Computed values

We ran r2SCAN+rVV10 on S4O4 (space group Immm) and found that its V/N is 19.0 Å^3/atom.

When Cu2Ru2O5 (space group P4/mmm) is calculated with r²SCAN, the V/N is 13.2 Å^3/atom.

We ran r²SCAN on TaW2Ge (space group C2/m) and found that its V/N is 16.2 Å^3/atom.

When PbReO3 (space group Imma) is calculated with r²SCAN, the V/N is 12.7 Å^3/atom.